Computed values

| formula | space group | case | functional | remark | result |
|---|---|---|---|---|---|
| TaMoS2Se2 | P2/m | sheet, 1 layer | rev-vdW-DF2 | doubtful | workfunction 6.02 eV |
| Pb6HfO8 | Fm-3m | - | HLE17 | - | calculated energy gap 1.03 eV |